Crystal  Space group  Theory  Formation energy [eV per atom]
Y2IrGa3  P63/mmc  r2SCAN  -0.9